Ge diffusion along the Ir(111)/O-terminated α-quartz SiO2(0001) coincidence interface (13:4 supercell match, relative rotation 13.9°, with the strain (-0.4% and -0.4%) applied to SiO2) was studied in r2SCAN (remark: this method missed its lab check; an idealized interface), where its relative energy of substitutional Ge, referenced to the most stable Ge state there equals 0.36 eV and its energy difference between the substitutional Ge–vacancy pair on Ir sites and the most stable state of Ge there equals 0.39 eV.